r2SCAN run on La2OSeF2 (R-3m) finished: u_rms,∥c(F, 298 K) = 0.120 angstrom, root mean square atomic displacement (F, ⊥ c, 298 K) = 0.095 angstrom
r2SCAN run on AlPS4 (P222) finished: powder d_eff = 0.62 pm/V, maximum SHG coefficient d for parallel pump and harmonic polarizations = 0.84 pm/V, nonlinear optical Miller delta δM = 0.028 pm/V
r2SCAN run on CuYCaTeS2 (Cmcm), at T = 300 K finished: phonon thermal conductivity = 2.9 W m⁻¹ K⁻¹, isotope-pure lattice thermal conductivity (LTC) = 2.9 W m⁻¹ K⁻¹, phonon thermal conductivity κph in grains of size 100 nm = 2.2 W m⁻¹ K⁻¹, thermal diffusivity of the lattice = 1.8 mm²/s, volumetric heat capacity at constant volume = 1.59 MJ/(m³ K), heat-capacity-weighted anharmonic linewidth-to-frequency ratio in percent = 2.3
r2SCAN run on KAsO3 (P-1) finished: highest polar LO phonon frequency = 992 cm^-1
r2SCAN run on VS (P6_3/mmc) finished: distance to the convex hull = 0.0 meV atom⁻¹, atomisation energy per atom = 5.13 eV atom⁻¹, volumetric mass density = 4.40 g cm⁻³; vs expt.: density = 4.89 g/cm³ (hexagonal, theoretical density)
r2SCAN run on Ca7NbSi4O17F (Pc) finished: refractive index nb (E ∥ b) = 1.719, index of refraction (polarization at polar angle 15° from z, azimuth 180° from x) = 1.728, index of refraction (polarization at polar angle 75° from z, azimuth 0° from x) = 1.737
r²SCAN+U run on FeAgF5 (C2/c), at T = 300 K finished: cubic anharmonic force as a percentage of the harmonic force at classical thermal displacements = 21, percentage contribution of four-phonon processes to the scattering of heat-carrying phonons = 23, percentage of κ_lat carried by phonon coherences = 28
r²SCAN+rVV10 run on Ga2TeSe2 (Cc) finished: vibrational contribution to the free energy at 50 K = 26 meV atom⁻¹, vibrational contribution to the free energy at 100 K = 21 meV atom⁻¹, vibrational contribution to the free energy at 200 K = -3 meV atom⁻¹, vibrational contribution to the free energy at 298 K = -38 meV atom⁻¹, vibrational contribution to the free energy at 600 K = -188 meV atom⁻¹, vibrational contribution to the free energy at 1000 K = -446 meV atom⁻¹